Computed values

Formula & System & Theory & Remark & Orders of magnitude by which uptake on W(110) is faster than on Si$_3$N$_4$ at 150 °C & Orders of magnitude by which uptake on W(110) is faster than on Si$_3$N$_4$ at 250 °C & Orders of magnitude by which uptake on W(110) is faster than on Si$_3$N$_4$ at 350 °C \\
\hline
pristine W(110) compared with an amorphous Si$_3$N$_4$ surface carrying 4.3 NH$_2$ and 4.3 NH groups per nm² & initial uptake of bis(cyclopentadienyl)dimethylhafnium with no inhibitor, precursor at 10 Pa & transition-state theory on optB88-vdW//r2SCAN+rVV10 (no better than guessing on published processes) & r2SCAN+rVV10 missed its lab check on sticking probabilities; first steps on ideal surfaces, not a film's selectivity; one patch of a glass that a learned potential made; the slab has a lower form; this approach missed its lab check on selectivity; uptake on W(110) may be too high & 7.0 & 7.0 & 7.0 \\